DFT results

Mg2PtO4 in P4_122 / r2SCAN meta-GGA / bulk modulus K: 161 GPa
lithium phosphate in P-43m / r2SCAN meta-GGA / bulk modulus K: 81 GPa
ScRu2Sb in Fm-3m / r²SCAN+rVV10 / bulk modulus K: 205 GPa
NbS2I2 in C2/m / r2SCAN meta-GGA / bulk modulus K: 14 GPa
Ti3Al7 in C2/m / r2SCAN meta-GGA / bulk modulus K: 117 GPa
Zr3Ni2CuSn3 in Imm2 / r²SCAN+rVV10 / bulk modulus K: 130 GPa
Rb2Ba22Si8O39 in P4/m / r2SCAN meta-GGA / bulk modulus K: 74 GPa
Ti16WRu15 in Fm-3m / r2SCAN meta-GGA / bulk modulus K: 228 GPa
Ta2Ga2C in P63/mmc / r²SCAN+rVV10 / bulk modulus K: 173 GPa
Zr3Cu4Sn4 in I-42m / r2SCAN meta-GGA / bulk modulus K: 99 GPa
Ca3Ni2GeSi3O15 in P-1 / r2SCAN meta-GGA / bulk modulus K: 142 GPa
Na2Y3AgTe6 in C2/m / r²SCAN+rVV10 / bulk modulus K: 40 GPa
Sr3Al2O5Te in P4/mmm / r2SCAN meta-GGA / bulk modulus K: 104 GPa
KIn2 in Imma / r²SCAN+rVV10 / bulk modulus K: 27 GPa
Hf2TaO2N in Amm2 / r2SCAN meta-GGA / bulk modulus K: 255 GPa
Mg2Pt2SnO6(OH)4 in R-3 / r2SCAN meta-GGA / bulk modulus K: 48 GPa
AgAsO3 in Fd-3m / r2SCAN meta-GGA / bulk modulus K: 176 GPa
K3GeTe3 in C2/c / r²SCAN+rVV10 / bulk modulus K: 13 GPa
Ba5W4O15 in P6_3/mmc / r2SCAN meta-GGA / bulk modulus K: 121 GPa
LiTi2O2N in P63/mmc / r2SCAN meta-GGA / bulk modulus K: 161 GPa
Pd4GaAl4 in R-3m / r2SCAN meta-GGA / bulk modulus K: 150 GPa
NbNi2Pd in P21/m / r2SCAN meta-GGA / bulk modulus K: 223 GPa
Ba2Cu3Ag in Imm2 / r2SCAN meta-GGA / bulk modulus K: 42 GPa
CdZn2O3 in Cmc2_1 / r²SCAN+rVV10 / bulk modulus K: 139 GPa